With PBE0-D3(BJ), we obtain for the gas-phase reaction TeMeCl → TeMe + Cl a Te-Cl distance to the leaving ligand in the reactant of 2.338 Å, a total Wiberg-Mayer bond order to the leaving ligand of 0.88, a relaxed force constant of the bond that breaks of 232 N/m, a Bader charge on the leaving ligand in the reactant of -0.48 e and an electronic dissociation energy to unrelaxed fragments of 291 kJ/mol.